Crystal	Symmetry	System	Method	Remark	Result
ordered GeTe1.5S0.5	C2, no. 5	-	DFT-PBEsol	-	transverse wave speed c_T in a polycrystalline solid 1.479 km s⁻¹; θ_D^el 158.1 K
Sc2GaAl2N5	R3m, no. 160	V_Al⁰ (site 1 of 2), vs. pure elements, 40 atoms/cell	DFT-PBEsol	doubtful	energy of formation 7.86 eV
In5Se	Cm, no. 8	(0 1 0) facet, film 5.8 angstroms in thickness	DFT-PBEsol	-	surface energy 0.41 J/m²
Zn2SnSiAs4	I-42m, no. 121	Si_i⁰, 32-atom supercell	DFT (r2SCAN)	doubtful	net spin magnetisation per cell 0.222 μ_B; maximum local spin moment 0.026 μ_B
InGaAsSb	P3m1, no. 156	Zn_Ga, on 1 of 9 sublattice sites	DFT-PBEsol	-	ΔE_sub 0.46 eV
Ca6PdSb2	P-62m, no. 189	As_Sb, on 1 of 6 sublattice sites	DFT (r2SCAN)	-	N(E) within ~0.4 eV of E_F 0.542 states/eV per atom
TaAs2	C2/m, no. 12	O_i⁰, 36-atom supercell	DFT-PBEsol	-	calculated E_LUMO − E_HOMO 0.000 eV
Mg2Sc3Hf	P4/mmm	-	DFT-PBEsol	-	N(E) within ~0.4 eV of E_F 1.119 states/eV per atom
Ga6PAs5	R3	neutral P-on-As antisite (site 1 of 3), 24-atom cell	hybrid DFT (HSE06)	-	calculated maximum gap around the Fermi energy 1.566 eV; calculated E_LUMO − E_HOMO 1.566 eV
ordered ScTe0.5S0.5	R3m, no. 160	(11-20) facet, film 5.6 angstroms in thickness	DFT (r2SCAN)	-	vacuum work function 3.51 eV
Sc4BBrCl4	C2/m, no. 12	(0 1 0) facet, film 3.6 angstroms in thickness	DFT (r2SCAN)	-	IP 3.06 eV
stannite Cu2HgGeTe4	I-42m	(100) surface, 12.3 Å film	hybrid DFT (HSE06)	-	calculated VBM–CBM gap 0.41 eV